With DFT-r2SCAN, we obtain for Fe_Co (next to 6 Co, 2 Ge and 3 Si) in Co₇Ge₃Si (P3m1, #156) (1 out of 21) a lattice constant a of 3.913 Å, a c-axis length of 10.00 Å, a mean dopant–neighbour distance over the 11 closest atoms of 2.494 Å and a relative change in volume per atom of 0.371 %.
Calculations on Nb substituting for Zr in ZrMn4In (F-43m) (1 in 4) with DFT-PBEsol yield a lattice constant a of 6.849 Å, a mean dopant–neighbour distance over the 16 closest atoms of 2.849 Å and a relative change in volume per atom of -0.920 %.